DFT results

Within ωB97M-V/SMD//B3LYP-D4, the aqueous oxidation of the Si-H bond of SiH(GeH3)2-H (a cluster model of SiGe) by H2O2 with HF (3 further explicit waters, etchant at 1 mol/L, its parts already together, multistep oxidation) (remark: this method missed its lab check) is found to have an electronic energy of the pre-reaction complex with respect to the separated reactants of -20.7 kJ mol⁻¹, a TS1 electronic energy relative to infinitely separated reactants (Si-O bond forming, H transferring) of 93.8 kJ mol⁻¹, a ΔE_elec of the intermediate (adduct) vs. separated reactants of 67.6 kJ mol⁻¹, an electronic energy of transition state 2 with respect to the isolated reactants, H-O formation, Si-H cleavage and O-O cleavage of 99.8 kJ mol⁻¹ and an electronic energy of the post-reactive complex measured from the reactants at infinite separation of -443.3 kJ mol⁻¹.

Within ωB97M-V/SMD//B3LYP-D4, Sn–O bond cleavage in Sn(OH)F2-OSn(OH)3 (a cluster model of SnO2) by H2O2 in aqueous solution with the reagent's O–O bond left intact (3 further explicit waters, etchant at 1 mol/L, a path on which the metal first binds the new group) (remark: this method missed its lab check; includes the metal's uptake of water; the metal may hold too few waters; forms with a further bridge, which can be much lower, were left out) is found to have an electronic energy of the pre-reaction complex with respect to the separated reactants of -199.7 kJ mol⁻¹, a relative electronic energy of TS1 (Sn–O bond forming, separated reactants = 0) of -174.8 kJ mol⁻¹, a relative electronic energy of the intermediate with the bond uncleaved and a new ligand other than water at the metal center (separated reactants = 0) of -203.2 kJ mol⁻¹ and an electronic energy of the post-reactive complex measured from the reactants at infinite separation of -178.1 kJ mol⁻¹.

Within ωB97M-V/SMD//B3LYP-D4, the wet-etch step in which aqueous HF2⁻ and NH4⁺ together break the Ge-Si bond of the SiGe model Ge(SiH3)3-SiH3 (3 further explicit waters, etchant at 1 mol/L, its parts already together, direct path with no adduct) (remark: this method missed its lab check) is found to have an electronic energy of the pre-reaction complex with respect to the separated reactants of -24.9 kJ mol⁻¹, an electronic energy of the transition state relative to the separated reactants (Ge-F forms, Si-F forms, Ge-Si breaks and H transfer) of 134.1 kJ/mol and an electronic energy of the post-reactive complex measured from the reactants at infinite separation of -17.0 kJ mol⁻¹.

Within ωB97M-V/SMD//B3LYP-D4, the aqueous HF + H3PO4 etch step that breaks the Si-N bond of the SiCN model cluster Si(CH3)3-NHSiH3 (3 further explicit waters, etchant at 1 mol/L, its parts already together, direct path with no adduct) (remark: this method missed its lab check) is found to have an electronic energy of the pre-reaction complex with respect to the separated reactants of -57.1 kJ mol⁻¹, an E_rel(TS) vs. separated reactants, Si-F forming, Si-N breaking, H transferred of -35.4 kJ mol⁻¹ and an electronic energy of the post-reactive complex measured from the reactants at infinite separation of -109.6 kJ mol⁻¹.